Crystal & Symmetry & Case & Theory & Ionization energy [eV] \\
\hline
Cd3Se4Zn & I-42m, No. 121 & freestanding sheet, 2 layers & DFT-LDA & 6.0 \\
GaInN2 & P3m1, No. 156 & (11-20) facet, 8.4 Å film & DFT (PBEsol) & 5.5 \\